HfTi2AlB in P4/mmm, no. 123, fixed HfTi2InB cell
functional: PBEsol+DMFT
largest local d moment surviving at long times in the paramagnet: 0.140 μ_B
maximum short-time (τ = 0) d-shell moment: 1.596 μ_B
quasiparticle mass renormalisation: 1.163